DFT results

Q: What does DFT-PBEsol give for isolated Au(ads) on biaxially strained Pt(111) (ε = −3%, compressive) (remark: the same calculation in r2SCAN+rVV10 missed its lab check on metal adatoms; the adatom is partly embedded, or the surface buckles under it; probably depends on the cell's size)?
A: The adsorption energy from the free atom (negative if bound) is -3.032 eV.